tetragonal ordered Ga₀.₇₅Al₀.₂₅P [I4̄2m, tetragonal] (carriers: electrons) was studied in full matrix elements in PBEsol, on HSE06's bands, where its mobility of electrons from a full-matrix-element calculation equals 270 cm2/V·s.